Computed values

Within DFT-HSE06, a nearest-neighbor F_i–Mo_In pair in cubic indium oxide (charge +1, spin 1/2, on the In site with 6 O at a mean 2.19 Å, about C1 symmetry, nucleus: In with 6 O at 2.11 to 2.27 Å, 3.39 Å from the atom with the most spin) is found to have a CQ(¹¹⁵In) of 122 MHz, an EFG asymmetry parameter η of 0.78, a net unpaired spin inside the atomic Voronoi polyhedron of 0.005 electrons, an atomic s spin population ρs (PAW sphere) of 0.004 electrons and a p-projected spin magnetization within the atom's PAW sphere of 0.003 electrons.